We ran r²SCAN on Cu4LiRh (space group No. 216) and found that its ρ is 8.067 g cm⁻³, its average nearest-neighbor distance is 2.502 Å, its cell parameter a is 6.692 Å and its average Li-site bond length (16 nearest neighbors) is 2.805 Å.

When ordered KMgP0.5As0.5 (space group No. 99) is calculated with r²SCAN, the ρ is 2.497 g cm⁻³, the average nearest-neighbor distance is 2.915 Å, the cell parameter a is 4.494 Å, the c is 7.662 Å and the average K-site bond length (13 nearest neighbors) is 3.601 Å.

We ran r²SCAN on Pt2SiGe3 (space group Pn-3m) and found that its ρ is 9.977 g cm⁻³, its average nearest-neighbor distance is 2.581 Å, its cell parameter a is 5.960 Å, its mean interatomic distance between silicon and its 4 nearest neighbouring atoms is 2.581 Å and its mean interatomic distance between germanium and its 4 nearest neighbouring atoms is 2.581 Å.

We ran r²SCAN on AsB2Bi3In2 (space group No. 5) and found that its ρ is 7.606 g cm⁻³, its average nearest-neighbor distance is 2.371 Å, its cell parameter a is 12.65 Å, its cell parameter along the b axis is 6.109 Å, its c is 6.032 Å and its conventional unit cell angle β is 116.8 degrees.

When Co5Fe4 (space group No. 139) is calculated with GGA-PBEsol, the ρ is 8.860 g cm⁻³, the average nearest-neighbor distance is 2.435 Å, the cell parameter a is 7.445 Å, the c is 3.504 Å and the average Co-site bond length (12 nearest neighbors) is 2.467 Å.

We ran r²SCAN on BrClF2KTi (space group No. 139) and found that its ρ is 3.017 g cm⁻³, its average nearest-neighbor distance is 2.362 Å, its cell parameter a is 5.556 Å, its c is 17.14 Å, its mean shortest distance from Cl to any other atom is 2.443 Å and its mean shortest distance from Br to any other atom is 2.585 Å.

When Al2V (space group No. 65) is calculated with r²SCAN, the ρ is 4.040 g cm⁻³, the average nearest-neighbor distance is 2.627 Å, the cell parameter a is 3.836 Å, the cell parameter along the b axis is 11.80 Å, the c is 3.809 Å and the average V-site bond length (12 nearest neighbors) is 2.742 Å.

When CrFe4Pt (space group No. 216) is calculated with r²SCAN, the ρ is 9.829 g cm⁻³, the average nearest-neighbor distance is 2.543 Å, the cell parameter a is 6.825 Å and the average Pt-site bond length (16 nearest neighbors) is 2.862 Å.

When ordered HfSb0.75As0.25Bi (space group No. 107) is calculated with r²SCAN, the ρ is 10.78 g cm⁻³, the average nearest-neighbor distance is 2.918 Å, the cell parameter a is 5.940 Å, the c is 17.37 Å, the mean interatomic distance between arsenic and its 5 nearest neighbouring atoms is 3.024 Å and the mean interatomic distance between antimony and its 5 nearest neighbouring atoms is 3.051 Å.

When Cr3Si-type PtV3 (under uniaxial strain of +0.75% in the [110] direction) is calculated with r²SCAN, the ρ is 10.53 g cm⁻³, the average nearest-neighbor distance is 2.462 Å, the minimum distance from V to its nearest neighbors is 2.389 Å, the distance from V to its farthest first-shell neighbor is 2.947 Å and the mean lateral strain ε_lat is -0.235 %.

We ran r²SCAN on AgKSSeZn (space group No. 2) and found that its ρ is 4.181 g cm⁻³, its average nearest-neighbor distance is 2.570 Å, its cell parameter a is 5.815 Å, its cell parameter along the b axis is 6.565 Å, its c is 7.401 Å and its average Zn-site bond length (4 nearest neighbors) is 2.436 Å.

When Co2Fe8GaSn (space group No. 139) is calculated with r²SCAN, the ρ is 8.322 g cm⁻³, the average nearest-neighbor distance is 2.510 Å, the cell parameter a is 4.241 Å, the c is 16.71 Å, the mean interatomic distance between gallium and its 14 nearest neighbouring atoms is 2.755 Å and the mean interatomic distance between tin and its 14 nearest neighbouring atoms is 2.759 Å.

We ran r²SCAN on BGa2P3 (space group No. 119) and found that its ρ is 3.926 g cm⁻³, its average nearest-neighbor distance is 2.200 Å, its cell parameter a is 3.607 Å, its c is 15.82 Å and its average Ga-site bond length (4 nearest neighbors) is 2.309 Å.

When ordered MoSSe0.5Te0.5 (space group No. 156) is calculated with r2SCAN+rVV10, the ρ is 6.285 g cm⁻³, the average nearest-neighbor distance is 2.490 Å, the cell parameter a is 3.302 Å, the c is 12.95 Å and the average Mo-site bond length (6 nearest neighbors) is 2.533 Å.

When CuGaPd2 (space group No. 123) is calculated with r²SCAN, the ρ is 10.45 g cm⁻³, the average nearest-neighbor distance is 2.641 Å, the cell parameter a is 3.981 Å, the c is 3.470 Å and the average Pd-site bond length (12 nearest neighbors) is 2.699 Å.

We ran r²SCAN on C8Ge3Mo2Ti3 (space group No. 156) and found that its ρ is 5.324 g cm⁻³, its average nearest-neighbor distance is 2.002 Å, its cell parameter a is 3.245 Å, its c is 22.22 Å and its average Ge-site bond length (4 nearest neighbors) is 1.996 Å.